DFT results

crystal & system & functional & remark & O 1s binding energy shift in the initial-state approximation, relative to the O mean in the pristine film [eV] & initial-state O 1s core-level shift (CLS) from the same atom's binding energy in the pristine structure [eV] \\
\hline
amorphous InGaZnO4 of low density (4.75 g/cm³) & O atom (bonded to 2 In and 2 Zn; 3.51 Å from the defect) at an O vacancy (charge 0; the missing O was bonded to 3 In and 1 Ga; nearest metals In at 2.0 Å, Ga at 2.0 Å, In at 2.2 Å, In at 2.5 Å and Zn at 3.5 Å) & r²SCAN & not checked against measurements; a learned potential made the glass; with the core hole its sign may differ & 0.46 & -0.06 \\